Simulation summary

DFT-PBEsol predicts that the (110) facet of CsCl-type iron monoaluminide (8.3 Å film) has an average nearest-neighbor distance of 2.473 Å, a slab thickness between the outermost nuclei of 6.520 Å and a minimum interatomic distance of 2.456 Å. DFT-PBEsol gives the (100) facet of Pb5S2Se3 (No. 139) (8.5 Å film) an electron affinity (EA) of 3.60 eV. rev-vdW-DF2 gives a free-standing 2D crystal of GeO4Sn3 (No. 107) (2 layers) (remark: doubtful) a reciprocal of the direction-averaged inverse hole effective mass of 2.091 m₀. DFT (r2SCAN) predicts that Be2S4SeZn3 (No. 160) has a unit-cell parameter a of 3.704 Å and a unit cell dimension c of 45.71 Å. DFT-PBEsol predicts that AgCo2NaO4 (No. 2) (remark: doubtful: it relaxed to a cell whose proportions differ from the given one's by over 8%) has a calculated bandgap of 0.40 eV. DFT (LDA) gives Si4TaZr3 (No. 6) a calculated bandgap of 0.00 eV. revPBE gives the (10-10) facet of Cu5W (No. 182) (3.9 Å film) a work function of 3.81 eV. PBE+D3 predicts that the (11-20) surface of ZnGeN2 (R3m) (6.4 Å film) has an ionization potential of 5.51 eV. DFT (LDA) gives Pt3S4Se4Sn (No. 10) (remark: doubtful: it includes the strain energy of another functional's geometry) a formation enthalpy of -0.38 eV atom⁻¹. DFT (r2SCAN) gives MoTe4W (No. 8) a reciprocal of the direction-averaged inverse hole effective mass of 1.296 m₀. mBJ gives an As substitutional on Sb in AgCl6CsRbSb (No. 216) (1 in 4) a calculated widest band gap in the vicinity of the Fermi level of 1.930 eV and a calculated HOMO-LUMO gap of 1.930 eV. DFT (LDA) gives a neutral H interstitial in magnesium monoxide (No. 136) (32-atom cell) a calculated widest band gap in the vicinity of the Fermi level of 3.307 eV and a calculated HOMO-LUMO gap of 0.000 eV. Experimentally, undoped MgO (Fm-3m) has a band gap of 7.8 eV (direct). r²SCAN+SOC predicts that Ge2MoSi2W (No. 38) (remark: doubtful: it includes the strain energy of another functional's geometry) has a formation enthalpy of -0.15 eV atom⁻¹. r²SCAN+D3(BJ) gives a sheet of α-SnO (P4/nmm) (2 layers) a calculated lowest direct band-gap energy E_dir of 2.528 eV. In experiments on bulk SnO (P4/nmm), the smallest direct gap is 2.5 eV. DFT-PBEsol predicts that GeMg2N4Sn (No. 7) has a static dielectric constant ε_0 of 9.9. PBE0@PBE gives a free-standing 2D crystal of CdI2-type hafnium(IV) sulfide (1 layer) an electron affinity (EA) of 4.44 eV.